With SCAN, we obtain for a sheet of HfPtS2Se2 (+1.6% biaxial strain in its plane) a CBM effective mass of 0.38 m₀.

With rev-vdW-DF2, we obtain for Sn2SSe (space group Amm2) a CBM effective mass of 0.20 m₀.

With PBEsol, we obtain for SnSiO4 (space group Cmmm) (+1.5% biaxial strain in the (010) plane, other dimensions held) a CBM effective mass of 0.24 m₀.

With r2SCAN, we obtain for trigonal PbSnMoO₆ (space group P312, trigonal) (remark: doubtful) a CBM effective mass of 0.72 m₀.

When SiO2 (amorphous) is measured, the electron mass is 0.5 m_e (film, tunnelling effective mass, thermally grown thin oxide, Fowler-Nordheim tunnelling). With PBEsol+D3(BJ), we obtain for SiO2 (space group Cc) a CBM effective mass of 0.68 m₀.

With PBE, we obtain for orthorhombic Sc₂InYN₄ (space group Cmmm, orthorhombic) a CBM effective mass of 0.30 m₀.

Calculations on monoclinic tricadmium tellurate (-3% biaxial strain in the (010) plane) with PBEsol yield a CBM effective mass of 0.18 m₀.

With PBEsol, we obtain for trigonal Hf₂TiO₆ (space group P3̄m1, trigonal) (on the lattice of Hf2ZrO6) a CBM effective mass of 2.16 m₀.

Calculations on monoclinic TaNbO₅ (space group Cm, monoclinic) (-1.5% biaxial strain in the (001) plane) with r2SCAN yield a CBM effective mass of 0.82 m₀.

With LDA, we obtain for Sc2InGaB2N6 (space group C2) a CBM effective mass of 0.95 m₀.

With PBEsol, we obtain for a sheet of ZrSSe a CBM effective mass of 0.40 m₀.

With PBE, we obtain for Ba2Zr2N3F3 (space group P-4m2) a CBM effective mass of 0.54 m₀.

Calculations on Cu2InGaO4 (space group P-3m1) with rSCAN yield a CBM effective mass of 0.46 m₀.

Calculations on MgCdZnO3 (space group Cm) with PBEsol yield a CBM effective mass of 0.18 m₀.

With LDA, we obtain for rhombohedral MgCdSnGeO₆ (space group R3, rhombohedral) (+2% uniaxial strain along [1-100]) a CBM effective mass of 0.23 m₀.

Calculations on GaAlP2 (space group P3m1) (+0.8% uniaxial strain along [0001]) with PBE yield a CBM effective mass of 0.29 m₀.

Calculations on trigonal CdZnTe₂ (space group P3m1, trigonal) with PBE yield a CBM effective mass of 0.06 m₀.

With revTPSS, we obtain for orthorhombic zirconium(IV) oxide (ZrO₂) (space group Pnma, orthorhombic) (remark: doubtful) a CBM effective mass of 1.75 m₀.

With PBE+D3(BJ), we obtain for rhombohedral In₂SeS (space group R3m, rhombohedral) a CBM effective mass of 0.11 m₀.

With GFN1-xTB (tight binding), we obtain for monoclinic SnSi₁₁ (space group Cm, monoclinic) (-1.5% uniaxial strain along [001]) a CBM effective mass of 0.40 m₀.

With LDA, we obtain for LuAl3O6 (space group R3) a CBM effective mass of 0.40 m₀.

With rVV10, we obtain for monoclinic WMoO₆ (space group Pm, monoclinic) (+3% biaxial strain in the (001) plane) (remark: doubtful) a CBM effective mass of 1.29 m₀.

Calculations on rhombohedral WMoS₃Se (space group R3m, rhombohedral) (-3% biaxial strain in the (0001) plane) with rev-vdW-DF2 yield a CBM effective mass of 0.50 m₀.

With PBE, we obtain for a sheet of Mo3S5Te a CBM effective mass of 0.50 m₀.